Calculated properties

| Formula | Case | Theory | Remark | Energy of substitutional Ag relative to the lowest-energy Ag configuration there [eV] | Energy of substitutional Ag paired with an Cu-site vacancy, relative to the lowest-energy Ag state there [eV] |
|---|---|---|---|---|---|
| Ag diffusion along the coincidence interface of Cu(111) with C-terminated 3C-SiC(-1-1-1) | matched at 13:9 surface cells, rotated by 13.9°, SiC strained by -1.4% and -1.4% | RPBE | the same calculation in r2SCAN missed its lab check; an idealized interface | 0.00 | 0.33 |